First-principles data

1. hcp Er: SCAN (remark: 4f moments left out) spin moment of erbium 0.21 Bohr magnetons [measured: ordered moment = 9 μB (hcp, for Er, neutron diffraction)]